Calculated properties

a mean-field microkinetic model on RPBE//rev-vdW-DF2 (worse than guessing on published processes) gives copper thermal ALD on Cu(111), metal precursor [CuI]3, second reactant NH3, third reactant H2 (doses: 10 Pa for 2 s then 100 Pa for 10 s then 100 Pa for 10 s, with 5 s purges) (remark: this model missed its lab check; growth may be false or begin too cold, as the functionals may put it too far downhill; no growth of Cu) a net Cu loading per cycle at T = 100 °C of 0.00 atoms/nm² and a net Cu loading per cycle at T = 200 °C of 0.00 atoms/nm².